Computed values

At the DFT-r2SCAN level, the phosphorus-vacancy pair ($\mathrm{P_{S}}$–$\mathrm{V_{Mo}}$) in 2H-MoS$_{2}$ (2H, expt. lattice, -3 charge state) (remark: such values missed their lab check, which had only other elements; an unsure alignment) shows an initial-state S 2p core-level shift ΔE$_{B}$ with respect to the perfect crystal for the atom at 2.1 Å from the defect centre of -0.78 eV, an initial-state S 2p BE shift vs. the perfect crystal (avg. of 2 atoms, 2.5 Å from defect center) of -1.52 eV, an initial-state Mo 3d BE shift vs. the perfect crystal (avg. of 2 atoms, 2.5 Å from defect center) of -1.78 eV, an initial-state S 2p BE shift vs. the perfect crystal (avg. of 2 atoms, 3.4 Å from defect center) of -1.14 eV, an initial-state Mo 3d BE shift vs. the perfect crystal (avg. of 2 atoms, 3.5 Å from defect center) of -1.46 eV and an initial-state S 2p BE shift vs. the perfect crystal (avg. of 2 atoms, 3.6 Å from defect center) of -2.22 eV.